MnW3V4 [P4/mmm], neutral W monovacancy (8-fold site), 32 atoms per supercell, pure elements as reference by DFT (PBEsol) → defect formation enthalpy ΔHf 3.77 eV
Ga2PtRh3 [P2/m], neutral Rh antisite on the Ga site, 24 atoms per supercell, pure elements as reference by OFR2 (remark: doubtful: it includes the strain energy of another functional's geometry) → defect formation enthalpy ΔHf 1.84 eV
Mg2Au2Ag [P4/mbm], neutral Mg-on-Ag antisite, 30-atom cell, from the pure elements by HSE06 hybrid DFT (remark: doubtful: it includes the strain energy of another functional's geometry) → defect formation enthalpy ΔHf -0.64 eV
BiMg15 [P-6m2], neutral N in an interstitial position, bismuth-rich, 32 atoms/cell by HSE06 hybrid DFT (remark: doubtful: it includes the strain energy of another functional's geometry) → defect formation enthalpy ΔHf -1.52 eV
Ti2SiMoC4 [P3m1], neutral Mo monovacancy (site 1 of 2), 48 atoms per supercell, pure elements as reference by PET-OMAD-S (machine-learned potential) → defect formation enthalpy ΔHf 2.34 eV
ZnHg4CdS6 [Cm], neutral interstitial Zn, 36 atoms per supercell, pure elements as reference by HSE06 hybrid DFT (remark: doubtful: it includes the strain energy of another functional's geometry) → defect formation enthalpy ΔHf 2.62 eV
Fe7B3 [P63mc], neutral Fe monovacancy (site 1 of 3), iron-rich, 40 atoms/cell by DFT (PBEsol) → defect formation enthalpy ΔHf 2.50 eV
Pb3La5Se [P63/mcm], neutral interstitial Se, 36 atoms per supercell, pure elements as reference by r2SCAN meta-GGA → defect formation enthalpy ΔHf -1.56 eV
La2Cu3Ga4Al [P-4m2], neutral La-on-Ga antisite (site 1 of 3), 30-atom cell, from the pure elements by r2SCAN meta-GGA (remark: doubtful) → defect formation enthalpy ΔHf 1.94 eV
B6N3P2As [P3m1], neutral N antisite on the P site (site 2 of 2), 48 atoms per supercell, pure elements as reference by SevenNet-0 (machine-learned potential) → defect formation enthalpy ΔHf -1.33 eV
Y6GaAs2Se3 [C2/m], neutral Ga interstitial, 36-atom cell, from the pure elements by r²SCAN+SOC (remark: doubtful: it includes the strain energy of another functional's geometry) → defect formation enthalpy ΔHf 1.92 eV
AlGa3Ca [I4mm], neutral Ca monovacancy, 25 atoms per supercell, pure elements as reference by PET-MAD-S 1.6 (machine-learned potential) → defect formation enthalpy ΔHf 2.49 eV
VAu6Ag [P4/mmm], neutral Au vacancy (next to 8 Au and 4 V), 32-atom cell, from the pure elements by r²SCAN+rVV10 (remark: doubtful: it includes the strain energy of another functional's geometry) → defect formation enthalpy ΔHf 1.15 eV
Ga4Al3P4As3 [Imm2], neutral As-on-Al antisite (site 1 of 3), 28-atom cell, from the pure elements by HSE06 hybrid DFT (remark: doubtful: it includes the strain energy of another functional's geometry) → defect formation enthalpy ΔHf 3.18 eV
Sn4AgAuCo2 [P2/m], neutral Ag monovacancy, 32 atoms per supercell, pure elements as reference by DFT (PBEsol) → defect formation enthalpy ΔHf 0.97 eV
Al8CoTi3 [P2/m], neutral Al monovacancy (site 4 of 5), 24 atoms per supercell, pure elements as reference by r²SCAN+rVV10 → defect formation enthalpy ΔHf 2.74 eV
Zn3CaF8 [Cm], neutral F monovacancy (site 5 of 8), 36 atoms per supercell, pure elements as reference by r2SCAN meta-GGA → defect formation enthalpy ΔHf 6.04 eV
LaRbSiC4N8 [I-4], neutral C monovacancy, 30 atoms per supercell, pure elements as reference by AM05 (remark: doubtful: it includes the strain energy of another functional's geometry) → defect formation enthalpy ΔHf 2.36 eV
Pb8S5Se3 [P-1], neutral interstitial Se, 32 atoms per supercell, pure elements as reference by HSE06 hybrid DFT (remark: doubtful: it includes the strain energy of another functional's geometry) → defect formation enthalpy ΔHf 1.74 eV
TaZr3Si2 [Fmm2], neutral Si monovacancy, 36 atoms per supercell, pure elements as reference by SCAN+rVV10 (remark: doubtful: it includes the strain energy of another functional's geometry) → defect formation enthalpy ΔHf 3.95 eV
Sn4ZrS7Se3 [P3m1], neutral Se antisite on the Sn site (site 1 of 4), 45 atoms per supercell, pure elements as reference by PET-OMat-S+D3(BJ) (machine-learned potential) → defect formation enthalpy ΔHf 2.22 eV
ZnMgO2 [Pmm2], neutral O monovacancy (site 2 of 6), 32 atoms per supercell, pure elements as reference by vdW-DF-cx (remark: doubtful: it includes the strain energy of another functional's geometry) → defect formation enthalpy ΔHf 4.50 eV
FeSb2O6 [P42/mnm], neutral Fe monovacancy, 36 atoms per supercell, pure elements as reference by r2SCAN meta-GGA (remark: doubtful) → defect formation enthalpy ΔHf 2.76 eV
LaPdGaN [P4/nmm], neutral La vacancy, 32-atom cell, from the pure elements by PET-OMAD-S (machine-learned potential) → defect formation enthalpy ΔHf 4.07 eV
Ga2Zn2MgBa [P-3m1], neutral Ga monovacancy, 24 atoms per supercell, pure elements as reference by HSE06 hybrid DFT (remark: doubtful: it includes the strain energy of another functional's geometry) → defect formation enthalpy ΔHf 1.02 eV
Ru3HfC [Pm-3m], neutral Ru monovacancy, 40 atoms per supercell, pure elements as reference by r²SCAN+SOC → defect formation enthalpy ΔHf 1.84 eV
RhBa6Sb2 [P31m], neutral C in an interstitial position, 27 atoms per supercell, pure elements as reference by r2SCAN meta-GGA (remark: doubtful: it includes the strain energy of another functional's geometry) → defect formation enthalpy ΔHf 0.37 eV
SrPt2Zn3 [P6/mmm], neutral Sr interstitial, 36-atom cell, from the pure elements by r²SCAN+D3(BJ) (remark: doubtful: it includes the strain energy of another functional's geometry) → defect formation enthalpy ΔHf 2.54 eV
Cu4Sc3Si2 [P-62m], neutral Si monovacancy, 27 atoms per supercell, pure elements as reference by DFT (PBEsol) → defect formation enthalpy ΔHf 2.53 eV
Sn6CuAu2Ni3 [P-3m1], neutral Ni monovacancy (next to 2 Au and 6 Sn), 36 atoms per supercell, pure elements as reference by DFT (PBEsol) → defect formation enthalpy ΔHf 0.60 eV
Bi2Sn6Pd [P31m], neutral interstitial Bi, 27 atoms per supercell, pure elements as reference by DFT (PBEsol) (remark: doubtful: a label or description may not fit the structure that was computed) → defect formation enthalpy ΔHf 0.80 eV
AlNb3C2N2 [P3m1], neutral Nb monovacancy (next to 4 C), 32 atoms per supercell, pure elements as reference by OFR2 (remark: doubtful: it includes the strain energy of another functional's geometry) → defect formation enthalpy ΔHf 3.44 eV